Q: What does PBEsol give for a Cl_S center in orthorhombic ordered MgS0.25Te0.75 (No. 31) (1 of 4 replaced)?
A: The substitution energy is 1.6 eV.

Task: estimate the HSE06 result for Ni substituting for Ge in MnGaGe (P4/nmm) (1 in 8) (remark: doubtful: it includes the strain energy of another functional's geometry).
Answer: substitution energy -0.4 eV

Q: What does r2SCAN+rVV10 give for Hg substituting for Cd (site 1 of 2) in CdZnS2 (Cm) (1 in 8)?
A: The substitution energy is 1.2 eV.

Q: What does r2SCAN give for a Pb_Ga center (next to 2 Ga, 3 Hf and 4 Zr) in monoclinic ordered Hf0.5Zr0.5Ga (No. 9) (1 of 16 replaced)?
A: The substitution energy is 1.4 eV.

Task: estimate the MACE-MPA-0 (machine-learned potential) result for Sb substituting for Pt (site 2 of 2) in ZrTa2Pt2Se10 (P3m1) (1 in 6) (remark: doubtful: it includes the strain energy of another functional's geometry).
Answer: substitution energy 0.8 eV

Q: What does MACE-MPA-0 (machine-learned potential) give for Se substituting for O (next to 3 Cd and 1 Zn) in CdZnO2 (R3m) (1 in 16)?
A: The substitution energy is 2.6 eV.

Task: estimate the r2SCAN+D3(BJ) result for a Si_Mg center in chalcopyrite magnesium germanium phosphide (1 of 8 replaced).
Answer: substitution energy 2.6 eV

Task: estimate the mBEEF result for a Mo_Zr center (site 1 of 2) in tetragonal ordered Hf0.25Zr0.5Ti0.25N (No. 99) (1 of 8 replaced) (remark: doubtful: it includes the strain energy of another functional's geometry).
Answer: substitution energy 3.2 eV